formula, system, theory, remark, F-S bond distance [Å], Δz above the uppermost heavy atom of the adsorbate-free surface [Å]
distorted cubic TaN(100) without adsorbates, "F atom (in F2S; bonded to S; one of 2 alike) of reacted SF6 (split into F2S (on Ta) and 4 × F (on Ta)), surface coverage 0.65 nm⁻²", r²SCAN+rVV10, "the thin slab distorts; the surface is metastable, as it has a lower form; other products may be lower", 1.59, 2.5